Simulation summary

1. F-covered Si(001)-2×1, reaction H2(g) + F* → H* + HF(g) (exchange with a surface group; the two bonds swap partners) at a surface Si atom, 2.36 nm² cell: rev-vdW-DF2//r2SCAN+rVV10 (remark: not checked against measurements) activation barrier (from the adsorbed state) 1.97 eV, transition-state energy (relative to the separated reactants) 1.91 eV, reverse barrier (from the adsorbed products) 1.34 eV, overall barrier (largest rise from any state to a later one, desorption included) 1.97 eV
2. methylated amorphous SiO2 (a model of SiOCH), with 2.8 Si-CH3 and 1.4 OH per nm², reaction O-H* + Ge2H6 → O-GeH3* + GeH4, 1.45 nm² cell: optB88-vdW//r2SCAN+rVV10 (remark: r2SCAN+rVV10 missed its lab check on barriers; one patch of a glass that a learned potential made; the slab may have a lower form) activation barrier (from the adsorbed state) 2.07 eV, transition-state energy (relative to the separated reactants) 1.46 eV